Computed values

crystal & space group & theory & formation enthalpy [eV atom⁻¹] \\
\hline
MgZrPt$_2$Al$_2$ & P-3m1 & r2SCAN & -0.96 \\